Simulation summary

When LaGeSbO6 in P312 is calculated with DFT-r2SCAN, the energy above hull is 0.0 meV/atom, the cohesive energy is 5.41 eV/atom, the density is 5.97 g/cm³ and the formation energy with spin-orbit coupling is -2.359 eV/atom. When Ge2 O6 Ti1 in C2/c, no. 15 (absolute temperature 600 K) is calculated with DFT-r2SCAN, the frequency below which heat is carried in 100 nm grains (50%) is 105 cm-1 and the frequency below which heat is carried in 100 nm grains (90%) is 491 cm-1. We ran HSE06+SOC on holes in ordered Sn<sub>0.5</sub>Ge<sub>0.5</sub>Te in R-3m, no. 166 and found that its highest power factor over relaxation time (300 K) is 33 ×10¹⁰ W/(m K² s), its highest power factor over relaxation time (600 K) is 99 ×10¹⁰ W/(m K² s) and its highest power factor over relaxation time (900 K) is 170 ×10¹⁰ W/(m K² s). When electrons in LiCdBO3 in P-6 is calculated with HSE06+SOC, the Seebeck coefficient at 600 K (doping 1e+18 per cm³) is -492 μV/K, the Seebeck coefficient at 600 K (doping 1e+19 per cm³) is -297 μV/K and the Seebeck coefficient at 600 K (doping 1e+20 per cm³) is -123 μV/K.